ordered Hf0.5Ti1.5N (space group Amm2, no. 38), (010)-oriented surface by RPBE (remark: on (010), C next to Hf and Ti, O to Ti) => activation barrier Ea for CO(ads) dissociation calculated with the RPBE functional 0.86 eV, DFT-RPBE energy of side-by-side CO dissociation products -3.55 eV, ETS for CO dissociation in RPBE -1.369 eV